Simulation summary

ωB97M-V/C-PCM//B3LYP-D4 run on wet-etch step in which aqueous OH⁻ breaks the SiH₂-Si bond on a Si(100)-like edge of the H-capped Si10 cage, 3 additional explicit H₂O, etchant at 1 mol L⁻¹, associative reaction path (remark: this method missed its lab check) finished: free energy of activation ΔG_act (25 °C, max. rise from reactants or any prior minimum) = 45.2 kJ mol⁻¹, common logarithm of the transition-state theory (TST) rate per bond per second in 1 molar etchant at 25 °C = 4.9
PBE0-D3(BJ)/SMD//B3LYP-D4 run on cleavage of the Si–O bond by aqueous HF₂⁻ in the SiF₃-OSi(OH)₃ cluster model of SiO₂, 3 additional explicit H₂O, etchant at 1 mol L⁻¹, associative reaction path (remark: this method missed its lab check) finished: free energy of activation ΔG_act (25 °C, max. rise from reactants or any prior minimum) = 33.5 kJ mol⁻¹, common logarithm of the transition-state theory (TST) rate per bond per second in 1 molar etchant at 25 °C = 6.9
LC-ωPBE-D3(BJ)/SMD//B3LYP-D4 run on cleavage of the Ge–Si bond by aqueous F⁻ in the Ge(SiH₃)₃-SiH₃ cluster model of SiGe, reactants plus 3 explicit H2O, etchant conc. 1 M, direct non-adduct route (remark: this method missed its lab check; ωB97M-V's barriers for Ge and SiGe are far above those from measured etch rates) finished: free energy of activation ΔG_act (25 °C, max. rise from reactants or any prior minimum) = 199.6 kJ mol⁻¹, common logarithm of the transition-state theory (TST) rate per bond per second in 1 molar etchant at 25 °C = -22.2
ωB97M-V/C-PCM//B3LYP-D4 run on aqueous SiH₃-Cl + HF₂⁻ reaction (Si-Cl bond broken), 3 additional explicit H₂O, etchant at 1 mol L⁻¹, associative reaction path (remark: this method missed its lab check; rough, as its top isn't a saddle) finished: free energy of activation ΔG_act (25 °C, max. rise from reactants or any prior minimum) = 28.4 kJ mol⁻¹, common logarithm of the transition-state theory (TST) rate per bond per second in 1 molar etchant at 25 °C = 7.8
ωB97M-V/SMD//B3LYP-D4 run on aqueous oxidation of the Si-Si bond of SiH2-SiH2 in the ring SiH2(SiH2)5 (a cluster model of amorphous silicon) by HO2⁻, explicit solvation by 3 extra waters, 1 molar etchant, oxidation in more than one elementary step (remark: this method missed its lab check) finished: free energy of activation ΔG_act (25 °C, max. rise from reactants or any prior minimum) = 48.1 kJ mol⁻¹, common logarithm of the transition-state theory (TST) rate per bond per second in 1 molar etchant at 25 °C = 4.4, base-10 logarithm of the second-order rate constant per bond in L/(mol·s) from the Eyring equation at 25 °C and infinite dilution = 4.4
ωB97M-V/C-PCM//B3LYP-D4 run on aqueous cleavage of the Si-Si bond of SiH2(OH)-SiH2BH3⁻ (a cluster model of boron-doped silicon) by HF, 3 additional explicit H₂O, etchant at 1 mol L⁻¹, associative reaction path (remark: this method missed its lab check) finished: free energy of activation ΔG_act (25 °C, max. rise from reactants or any prior minimum) = 140.2 kJ mol⁻¹, common logarithm of the transition-state theory (TST) rate per bond per second in 1 molar etchant at 25 °C = -11.8
LC-ωPBE-D3(BJ)/SMD//B3LYP-D4 run on aqueous cleavage of the Si-Cl bond of Si(OSiH3)2(OH)-Cl (a cluster model of SiO2 with leftover Cl) by F⁻, 3 additional explicit H₂O, etchant at 1 mol L⁻¹, associative reaction path (remark: this method missed its lab check) finished: free energy of activation ΔG_act (25 °C, max. rise from reactants or any prior minimum) = 36.1 kJ mol⁻¹, common logarithm of the transition-state theory (TST) rate per bond per second in 1 molar etchant at 25 °C = 6.5
ωB97M-V/C-PCM//B3LYP-D4 run on the aqueous cleavage of the Si-O bond of Si(CH3)(OH)2-OSiH3 (a cluster model of a low-k organosilicate) by HF with H3O⁺, 3 further explicit waters, etchant at 1 mol/L, its parts already together, an alternative to the lowest path found, associative path (remark: this method missed its lab check) finished: free energy of activation ΔG_act (25 °C, max. rise from reactants or any prior minimum) = 76.9 kJ mol⁻¹
r2SCAN-D4/SMD//B3LYP-D4 run on scission by HF(aq) with H₃PO₄(aq) of the Si–N bond in the Si(NH₂)₃-NHSiH₃ cluster model of SiN_x, 3 additional explicit water molecules, 1 M preassociated etchant, associative pathway (remark: this method missed its lab check; probably overstates the barrier, as another protonated group would leave first; ωB97M-V's Si-N barriers are far below those from measured etch rates) finished: activation free energy at 25 °C (largest rise from the reactants or any earlier minimum, on or off the pathway) = 94.9 kJ mol⁻¹, decadic logarithm of the Eyring–Polanyi rate per bond in s⁻¹ at 25 °C with the pre-formed etchant complex at 1 mol dm⁻³ = -3.8
r2SCAN-D4/SMD//B3LYP-D4 run on breaking of the Ge-O bond in a cluster model of GeO₂, GeCl₃-OGeH₃, on reaction with H₃PO₄ in the aqueous phase, 3 additional explicit H₂O, etchant at 1 mol L⁻¹, associative reaction path (remark: this method missed its lab check) finished: free energy of activation ΔG_act (25 °C, max. rise from reactants or any prior minimum) = 54.6 kJ mol⁻¹, common logarithm of the transition-state theory (TST) rate per bond per second in 1 molar etchant at 25 °C = 3.2
r2SCAN-D4/SMD//B3LYP-D4 run on cleavage of the Ge–O bond by aqueous F⁻ in the GeCl₃-OGeH₃ cluster model of GeO₂, 1 M etchant, 3 more waters treated explicitly, associative channel, distinct from the lowest-lying path found (remark: this method missed its lab check) finished: free energy of activation ΔG_act (25 °C, max. rise from reactants or any prior minimum) = 49.6 kJ mol⁻¹
r2SCAN-D4/SMD//B3LYP-D4 run on aqueous cleavage of the Si-Cl bond of Si(SiH3)3-Cl (a cluster model of silicon after a halogen's etch) by HO2⁻ (keeping its O-O bond), 1 M etchant, 3 more waters treated explicitly, associative channel, distinct from the lowest-lying path found (remark: this method missed its lab check; rough, as a constrained structure stands in for a saddle) finished: free energy of activation ΔG_act (25 °C, max. rise from reactants or any prior minimum) = 38.8 kJ mol⁻¹
ωB97M-V/C-PCM//B3LYP-D4 run on the aqueous cleavage of the Si-N bond of Si(NHSiH3)2F-NHSiH3 (a cluster model of silicon nitride) by H2O2 (keeping its O-O bond), 3 further explicit waters, etchant at 1 mol/L, associative path (remark: this method missed its lab check; ωB97M-V's Si-N barriers are far below those from measured etch rates) finished: free energy of activation ΔG_act (25 °C, max. rise from reactants or any prior minimum) = 80.4 kJ mol⁻¹, common logarithm of the transition-state theory (TST) rate per bond per second in 1 molar etchant at 25 °C = -1.3
PBE0-D3(BJ)/SMD//B3LYP-D4 run on aqueous cleavage of the Ti-N bond of Ti(NH2)3-NHTi(NH2)3 (a cluster model of a nitrogen-rich nitride of Ti) by water, hydrolytic cleavage in neat water with 3 additional explicit waters (remark: this method missed its lab check; the metal has fewer neighbors than in many solids, so may react far more easily than its film; the metal may hold too few waters; ωB97M-V's barriers on metals are below measured ones; forms with a further bridge, which can be much lower, were left out) finished: free energy of activation ΔG_act (25 °C, max. rise from reactants or any prior minimum) = 28.6 kJ mol⁻¹, log10 of the per-bond transition state theory rate in s⁻¹ at 25 °C in pure H2O = 7.8
ωB97M-V/SMD//B3LYP-D4 run on the aqueous cleavage of the Si-N bond of Si(NH2)2F-NHSiH3 (a cluster model of silicon nitride) by H3PO4, no further explicit waters, etchant at 1 mol/L, associative path (remark: this method missed its lab check; probably overstates the barrier, as another protonated group would leave first; ωB97M-V's Si-N barriers are far below those from measured etch rates) finished: activation free energy at 25 °C (largest rise from the reactants or any earlier minimum, on or off the pathway) = 52.2 kJ mol⁻¹, common logarithm of the transition-state theory (TST) rate per bond per second in 1 molar etchant at 25 °C = 3.7
PBE0-D3(BJ)/SMD//B3LYP-D4 run on wet-etch step in which aqueous OH⁻ breaks the SiH(OH)-Si bond on a Si(100)-like edge of the H-capped Si10 cage, 3 additional explicit H₂O, etchant at 1 mol L⁻¹, associative reaction path (remark: this method missed its lab check) finished: free energy of activation ΔG_act (25 °C, max. rise from reactants or any prior minimum) = 65.8 kJ mol⁻¹, common logarithm of the transition-state theory (TST) rate per bond per second in 1 molar etchant at 25 °C = 1.3
ωB97M-V/SMD//B3LYP-D4 run on wet chemical oxidation of the Si-Si bond of Si(OH)₃-SiH₃ (Si cluster model) with aqueous HOCl, microsolvated by 3 additional waters, 1 mol/L etchant, concerted oxidation (remark: this method missed its lab check) finished: free energy of activation ΔG_act (25 °C, max. rise from reactants or any prior minimum) = 75.5 kJ mol⁻¹, common logarithm of the transition-state theory (TST) rate per bond per second in 1 molar etchant at 25 °C = -0.4, base-10 logarithm of the second-order rate constant per bond in L/(mol·s) from the Eyring equation at 25 °C and infinite dilution = -0.4
DLPNO-CCSD(T)/CBS//B3LYP-D4 plus ωB97M-V/SMD solvation run on cleavage of the Si–O bond by aqueous F⁻ in the SiF₃-OSiH₃ cluster model of SiO₂, 3 additional explicit H₂O, etchant at 1 mol L⁻¹, associative reaction path (remark: this method missed its lab check; rough, as its top isn't a saddle) finished: free energy of activation ΔG_act (25 °C, max. rise from reactants or any prior minimum) = 56.2 kJ mol⁻¹, common logarithm of the transition-state theory (TST) rate per bond per second in 1 molar etchant at 25 °C = 3.0
PBE0-D3(BJ)/SMD//B3LYP-D4 run on aqueous cleavage of the Ge-O bond of Ge(GeH3)3-OH (a cluster model of germanium) by F⁻, 3 additional explicit H₂O, etchant at 1 mol L⁻¹, associative reaction path (remark: this method missed its lab check) finished: free energy of activation ΔG_act (25 °C, max. rise from reactants or any prior minimum) = 75.8 kJ mol⁻¹, common logarithm of the transition-state theory (TST) rate per bond per second in 1 molar etchant at 25 °C = -0.5
r2SCAN-D4/SMD//B3LYP-D4 run on aqueous wet-etch step in which two HF together break the Hf-O bond of the HfO₂ model Hf(OH)₃-OHf(OH)₃, route starting with metal binding of the new group, in 1 M pre-associated etchant with 3 extra explicit solvent waters (remark: this method missed its lab check; the metal has fewer neighbors than in many solids, so may react far more easily than its film; the metal may hold too few waters; ωB97M-V's barriers on metals are below measured ones; forms with a further bridge, which can be much lower, were left out) finished: free energy of activation ΔG_act (25 °C, max. rise from reactants or any prior minimum) = 53.5 kJ mol⁻¹, decadic logarithm of the Eyring–Polanyi rate per bond in s⁻¹ at 25 °C with the pre-formed etchant complex at 1 mol dm⁻³ = 3.4
ωB97M-V/C-PCM//B3LYP-D4 run on the aqueous cleavage of the Si-O bond of Si(OH)3-OPO(OH)2 (a cluster model of phosphosilicate glass) by F⁻, 3 further explicit waters, etchant at 1 mol/L, associative path (remark: this method missed its lab check) finished: free energy of activation ΔG_act (25 °C, max. rise from reactants or any prior minimum) = 29.1 kJ mol⁻¹, common logarithm of the transition-state theory (TST) rate per bond per second in 1 molar etchant at 25 °C = 7.7
ωB97M-V/SMD//B3LYP-D4 run on aqueous-phase silicon–nitrogen bond hydrolysis assisted by H₂SO₄ in silicon nitride modeled as the Si(NH₂)₂F-NHSiH₃ cluster, 3 additional explicit water molecules, 1 M preassociated etchant, alternative associative pathway, not the lowest path found (remark: this method missed its lab check; ωB97M-V's Si-N barriers are far below those from measured etch rates) finished: free energy of activation ΔG_act (25 °C, max. rise from reactants or any prior minimum) = 77.2 kJ mol⁻¹
PBE0-D3(BJ)/SMD//B3LYP-D4 run on the aqueous cleavage of the Si-N bond of Si(NHSiH3)2F-NHSiH3 (a cluster model of silicon nitride) by OH⁻ with N(CH3)4⁺, 3 further explicit waters, etchant at 1 mol/L, its parts already together, associative path (remark: this method missed its lab check; ωB97M-V's Si-N barriers are far below those from measured etch rates) finished: free energy of activation ΔG_act (25 °C, max. rise from reactants or any prior minimum) = 37.9 kJ mol⁻¹, decadic logarithm of the Eyring–Polanyi rate per bond in s⁻¹ at 25 °C with the pre-formed etchant complex at 1 mol dm⁻³ = 6.1
r2SCAN-D4/SMD//B3LYP-D4 run on the aqueous cleavage of the Si-H bond of Si-H on the dimer of a nine-atom cage cut from Si(100) and capped with H (a cluster model of silicon) by HF, 3 further explicit waters, etchant at 1 mol/L, direct path with no adduct (remark: this method missed its lab check) finished: free energy of activation ΔG_act (25 °C, max. rise from reactants or any prior minimum) = 103.4 kJ mol⁻¹, common logarithm of the transition-state theory (TST) rate per bond per second in 1 molar etchant at 25 °C = -5.3
r2SCAN-D4/SMD//B3LYP-D4 run on aqueous acid attack by H₃O⁺ on cluster-modeled low-k organosilicate (Si(OSiH₃)₂(CH₃)-OSiH₃) with hydrolytic Si-O bond rupture, 3 additional explicit H₂O, etchant at 1 mol L⁻¹, associative reaction path (remark: this method missed its lab check; probably too high, as the hydronium must stay beside the bond) finished: free energy of activation ΔG_act (25 °C, max. rise from reactants or any prior minimum) = 95.1 kJ mol⁻¹, common logarithm of the transition-state theory (TST) rate per bond per second in 1 molar etchant at 25 °C = -3.9
ωB97M-V/C-PCM//B3LYP-D4 run on the aqueous cleavage of the Si-H bond of Si(SiH3)3-H (a cluster model of silicon) by two HF, 3 further explicit waters, etchant at 1 mol/L, its parts already together, direct path with no adduct (remark: this method missed its lab check) finished: free energy of activation ΔG_act (25 °C, max. rise from reactants or any prior minimum) = 114.1 kJ mol⁻¹, decadic logarithm of the Eyring–Polanyi rate per bond in s⁻¹ at 25 °C with the pre-formed etchant complex at 1 mol dm⁻³ = -7.2
PBE0-D3(BJ)/SMD//B3LYP-D4 run on breaking of the Si-O bond in a cluster model of SiO₂, Si(OSiH₃)F₂-OSiH₃, by H₃PO₄ with H₃O⁺ participation in the aqueous phase, 3 additional explicit water molecules, 1 M preassociated etchant, associative pathway (remark: this method missed its lab check) finished: free energy of activation ΔG_act (25 °C, max. rise from reactants or any prior minimum) = 63.3 kJ mol⁻¹, decadic logarithm of the Eyring–Polanyi rate per bond in s⁻¹ at 25 °C with the pre-formed etchant complex at 1 mol dm⁻³ = 1.7
DLPNO-CCSD(T)/CBS//B3LYP-D4 plus ωB97M-V/SMD solvation run on Si–Si bond cleavage in Si(SiH₃)₂(OH)-SiH₃ (a cluster model of silicon) via acid hydrolysis with aqueous H₃O⁺, reactants plus 3 explicit H2O, etchant conc. 1 M, direct non-adduct route (remark: this method missed its lab check; probably too high, as the hydronium must stay beside the bond) finished: free energy of activation ΔG_act (25 °C, max. rise from reactants or any prior minimum) = 176.0 kJ mol⁻¹, common logarithm of the transition-state theory (TST) rate per bond per second in 1 molar etchant at 25 °C = -18.0
ωB97M-V/SMD//B3LYP-D4 run on the aqueous cleavage of the Si-O bond of SiF3-OGe(OH)3 (a cluster model of SiGe's oxide) by water (helped by H3PO4), 3 further explicit waters, etchant at 1 mol/L, an alternative to the lowest path found, associative path (remark: this method missed its lab check) finished: free energy of activation ΔG_act (25 °C, max. rise from reactants or any prior minimum) = 45.5 kJ mol⁻¹
LC-ωPBE-D3(BJ)/SMD//B3LYP-D4 run on breaking of the Si-O bond in a cluster model of SiO₂, Si(OH)₃-OSiH₃, by HF with H₃O⁺ participation in the aqueous phase, 3 additional explicit water molecules, 1 M preassociated etchant, alternative associative pathway, not the lowest path found (remark: this method missed its lab check) finished: free energy of activation ΔG_act (25 °C, max. rise from reactants or any prior minimum) = 68.8 kJ mol⁻¹
ωB97M-V/SMD//B3LYP-D4 run on aqueous cleavage of the Si-Si bond of Si(SiH3)(PH2)(OH)-SiH3 (a cluster model of silicon with phosphorus) by F⁻, 3 additional explicit H₂O, etchant at 1 mol L⁻¹, associative reaction path (remark: this method missed its lab check) finished: free energy of activation ΔG_act (25 °C, max. rise from reactants or any prior minimum) = 65.3 kJ mol⁻¹, common logarithm of the transition-state theory (TST) rate per bond per second in 1 molar etchant at 25 °C = 1.3, base-10 logarithm of the second-order rate constant per bond in L/(mol·s) from the Eyring equation at 25 °C and infinite dilution = 1.3
PBE0-D3(BJ)/SMD//B3LYP-D4 run on wet-etch step in which aqueous HF₂⁻ cleaves the Si-Si bond of the Si(OSiH₃)(SiH₃)₂-SiH₃ cluster representing the silicon underlying the native oxide, explicit solvation by 3 further H2O, 1 mol dm⁻³ etchant, direct mechanism involving no adduct, as an alternative to the lowest route found (remark: this method missed its lab check) finished: free energy of activation ΔG_act (25 °C, max. rise from reactants or any prior minimum) = 111.3 kJ mol⁻¹